First-principles data

| formula | space group | theory | result |
|---|---|---|---|
| GaPdTeO₆ | C2/c | r²SCAN | electron occupation of the 5s subshell per tellurium atom 0.7; centroid of the occupied Te 5s PDOS (E_VBM = 0) -10.47 eV; electron occupation of the 5p subshell per tellurium atom 1.3; centroid of the occupied Te 5p PDOS (E_VBM = 0) -6.27 eV; electron occupation of the 2p subshell per oxygen atom 4.9; centroid of the occupied O 2p PDOS (E_VBM = 0) -3.63 eV |
| intermetallic BaSr₂Cu₂ | P4/mbm | r²SCAN | bulk modulus K 21 GPa |